Computed values

At the r²SCAN+rVV10 level, the monoclinic PbBi2Te4(40-1) surface (space group C2/c) shows a specific surface energy of 0.34 J/m^2. At the r2SCAN level, the rhombohedral HfTa3O6(21-34) surface (space group R-3) shows a specific surface energy of 1.59 J/m^2. At the r2SCAN level, the tetragonal Ta3Tc(118) surface (space group P4/nmm) shows a specific surface energy of 3.20 J/m^2. According to r²SCAN+rVV10, the (103) surface of HgBeSe2 (space group I-42d) has a specific surface energy of 0.60 J/m^2. At the r²SCAN+rVV10 level, the trigonal MgSn3Se4S2Cl2(01-18) surface (space group P-3m1) shows a specific surface energy of 0.35 J/m^2. At the r2SCAN level, a (0001)-oriented surface of rhombohedral thallium indium disulfide (TlInS2) (space group R-3m) (another cut) (remark: may be polar) shows a specific surface energy of 0.63 J/m^2. According to r2SCAN, the orthorhombic ordered Cd0.5Zn0.5O(010) surface (space group Pmc21) has a specific surface energy of 1.03 J/m^2. At the r2SCAN level, the Heusler Ru2TaGa(331) surface (space group Fm-3m) shows a specific surface energy of 2.97 J/m^2. At the r2SCAN level, the trigonal Co4Cr2O9(0001) surface (space group P321) shows a specific surface energy of 1.83 J/m^2. At the r²SCAN+D4 level, the triclinic (BF3)(SeOF2)(CF4)2(1-10) surface (space group P1) shows a specific surface energy of 0.06 J/m^2. At the r2SCAN level, the 24R-silicon carbide(11-26) surface (space group R3m) (remark: may be polar) shows a specific surface energy of 3.38 J/m^2. Experiment gives SiC (phase not stated) a mean surface energy of 2.8 J/m² (ceramic). According to r2SCAN, the orthorhombic HfZrCu(131) surface (space group Fmmm) has a specific surface energy of 1.80 J/m^2. According to r2SCAN, the orthorhombic LaLuWB6(041) surface (space group Pbam) has a specific surface energy of 2.11 J/m^2. At the r2SCAN level, the monoclinic Dy2WO6(42-1) surface (space group C2/c) shows a specific surface energy of 0.97 J/m^2. At the r2SCAN level, a (001)-oriented surface of orthorhombic calcium gallate (CaGa2O4) (space group Pnma) shows a specific surface energy of 1.22 J/m^2. At the r2SCAN level, the hexagonal SrCo2Al9(30-31) surface (space group P6/mmm) (no spin) shows a specific surface energy of 1.47 J/m^2. According to r2SCAN, the monoclinic Pb4Sn2TaSbO13(11-1) surface (space group C2) (remark: may be polar) has a specific surface energy of 1.03 J/m^2. According to r2SCAN, a (10-10)-oriented surface of kotulskite (palladium monotelluride) (space group P63/mmc) has a specific surface energy of 0.47 J/m^2. According to r2SCAN, a (11-1)-oriented surface of monoclinic strontium lanthanum aluminate (SrLaAlO4) (space group P21/c) has a specific surface energy of 1.09 J/m^2. At the r2SCAN level, the full-Heusler Fe2TaGa(111) surface shows a specific surface energy of 2.50 J/m^2. At the r2SCAN level, the tetragonal GaSiSb(102) surface (space group P41212) (remark: may be polar) shows a specific surface energy of 0.84 J/m^2. At the r2SCAN level, the cubic Mn7Ni4Al5(111) surface (space group P-43m) shows a specific surface energy of 1.88 J/m^2. At the r²SCAN+rVV10 level, the tetragonal Zn2AsCl(110) surface (space group I-42d) shows a specific surface energy of 0.48 J/m^2. According to r2SCAN, the tetragonal CaTm5MgS8(210) surface (space group P42/mmc) has a specific surface energy of 0.85 J/m^2.